We ran PET-MAD-S 1.6 (machine-learned potential) on AgCuZnSiSe4 in I-4 (+1% biaxial strain in the (100) plane) and found that its ΔE vs. the undeformed cell is 0.841 meV atom⁻¹ and its avg. in-plane stress (+ = tension) is 0.619 GPa.
When La2SeF2Cl2 in R-3m (-1.2% uniaxial strain along [1-100]) is calculated with r²SCAN+D3(BJ), the ΔE vs. the undeformed cell is 1.058 meV atom⁻¹ and the axial stress under uniaxial loading (tensile positive) is -1.256 GPa.
When B2S3 in Cmc21 (+1% uniaxial strain along [100], other dimensions held) is calculated with r²SCAN, the ΔE vs. the undeformed cell is 0.798 meV atom⁻¹ and the axial stress under uniaxial loading (tensile positive) is 1.759 GPa.
We ran vdW-DF2 on Mg2PbSiSb4 in I-4 (-1.6% biaxial strain in the (001) plane) and found that its ΔE vs. the undeformed cell is 2.525 meV atom⁻¹ and its avg. in-plane stress (+ = tension) is -0.697 GPa.